Simulation summary

| Crystal | Space group | Method | E_form [eV atom⁻¹] | measured |
|---|---|---|---|---|
| MoB2 | R-3m, rhombohedral | PBEsol | -0.44 | MoB2 (hexagonal, P6/mmm): formation enthalpy = -96.2 kJ/mol, or -0.332 eV/atom (298 K) |
| LuBO3 | P63/m, hexagonal | PBE0 | -3.08 | - |
| InTbF4 | Pmc21, orthorhombic | r2SCAN | -3.51 | - |
| AlGaMn2Si2 | P4mm, tetragonal | r2SCAN | -0.23 | - |
| NbAlBa2O6 | Fm-3m, cubic | r2SCAN | -3.23 | - |
| Re8CuAl5 | P4/mmm | r2SCAN | -0.30 | - |
| In2Si3TeO12 | P2, monoclinic | HSE06 | -2.06 | - |
| Pt7NiSi4 | P-42m, tetragonal | r2SCAN | -0.72 | - |